Calculated properties

Crystal, Case, Functional, Remark, Result
bare silicon (001) surface with a 2×1 reconstruction, "band of the Sn-H stretch of SnH3 bonded to Si (the lower in wavenumber of 2 such; one mode per cell) at the reacting site after the step SnH4(g) → SnH3* + H* (at the two atoms of one dimer (bare Si and bare Si)), 2.4 nm² cell", GGA-PBEsol, the product may have lower forms, vibrational frequency in the harmonic approximation 1818 cm⁻¹
amorphous SiO2 slab bearing 4.1 OH per square nanometer of surface, "band of the antisymmetric Si-O stretch of O bonded to two Si (one mode per cell) at the reacting site after the step O-H* + SiCl4 → O-SiCl3* + HCl, 1.5 nm² cell", r2SCAN+rVV10, "such values missed their lab check in r2SCAN+rVV10; one small patch, and a learned potential made the glass; the product may have lower forms", vibrational frequency in the harmonic approximation 1162 cm⁻¹; harmonic frequency with H replaced by D 1162 cm⁻¹